compound & method & result \\
\hline
CH2C(C)C adsorbed on Ni(111) & rev-vdW-DF2 & shortest bond from adsorbate C to surface Ni 1.84 Å; longest C-C bond length within the adsorbate 1.48 Å; C-H bond length within the adsorbate 1.09 Å \\
CH2OH adsorbed on δ-Ni2Si(100) (b < a < c setting) with Ni termination & rev-vdW-DF2 & shortest bond from adsorbate C to surface Ni 1.97 Å; shortest bond from adsorbate O to surface Ni 2.07 Å; C-H bond length within the adsorbate 1.10 Å; C-O bond length within the adsorbate 1.47 Å; O-H bond length within the adsorbate 0.98 Å \\